| Crystal | Space group | Theory | Remark | Formation energy [eV/atom] |
|---|---|---|---|---|
| rubidium silver telluride RbAg₃Te₂ | P3̄m1, no. 164 | WC | doubtful: it relaxed to a cell whose proportions differ from the given one's by over 8% | -0.23 |
| cesium silver bromide CsAgBr₂ | R3̄m, no. 166 | DFT-LDA | - | -1.20 |
| intermetallic Zr₂AuAg | Cmmm, no. 65 | GGA-PBEsol | - | -0.31 |
| intermetallic Sc₂RuCo | P4/mmm, no. 123 | GGA-PBEsol | - | -0.44 |
| rubidium sodium cadmium fluoride Rb₂NaCdF₆ | Fm3̄m, no. 225 | optPBE-vdW | - | -2.52 |
| Rh2GaGe | Fm-3m | PET-OMat-S (machine-learned potential) | - | -0.48 |
| cesium magnesium cadmium arsenide CsMg₂Cd₂As₃ | Pmmm, no. 47 | r2SCAN+D4 | doubtful: it includes the strain energy of another functional's geometry | -0.60 |
| hafnium zirconium ruthenium antimonide Hf₃ZrRu₄Sb₄ | P4̄3m, no. 215 | DFT-LDA | - | -0.55 |
| intermetallic TaW₅Mo₂ | I4/mmm, no. 139 | r²SCAN | - | -0.05 |
| La2NiGa | R3m | r²SCAN | - | -0.42 |
| BaSn2S3 | P-3m1 | WC | doubtful: it includes the strain energy of another functional's geometry | -0.97 |
| Cu₂I₆Te | R3̄, no. 148 | PET-OMat-S+D3(BJ) (machine-learned potential) | - | -0.38 |
| L12 CrNi₃ | - | rVV10 | - | 0.01 |
| Ga₄SSe₂Te | Pm, no. 6 | MACE-MPA-0+D3(BJ) (machine-learned potential) | - | -0.55 |
| barium lead telluride BaPb₃Te₄ | Cmmm, no. 65 | r²SCAN | - | -0.89 |
| intermetallic HfNbIr₄Zn₂ | P4/mmm, no. 123 | GGA-PBEsol | - | -0.58 |
| NbNi2Al | P4/mmm | r2SCAN+rVV10 | - | -0.44 |
| CaC6 | R-3m | GGA-PBEsol | - | -0.11 |
| Al₂AsInSb₂ | P3m1, no. 156 | HSE | - | -0.29 |
| Al₂B₂P₃Sb | R3m, no. 160 | SCAN | doubtful: it includes the strain energy of another functional's geometry | -0.23 |
| cesium lithium arsenide CsLi₂As | R3̄m, no. 166 | PBEsol+D3(BJ) | - | -0.69 |
| rubidium niobium telluride RbNbTe₃ | Cmc2₁, no. 36 | r²SCAN | - | -0.76 |
| CdGeO₆Te | P312, no. 149 | GGA-PBEsol | - | -1.35 |
| Cs₄S₄SeTe | Cm, no. 8 | N12 | doubtful: it includes the strain energy of another functional's geometry | -0.76 |